Calculated properties

| crystal | symmetry | case | functional | remark | result |
|---|---|---|---|---|---|
| NbWSi4 | Cmmm, #65 | (1 0 0) facet, film thickness 6.8 Å | r²SCAN | - | calculated VBM–CBM gap 0.0 eV |
| MnFeCo | I4mm, #107 | - | PBEsol | doubtful | formation energy from the elements 0.0 eV per atom |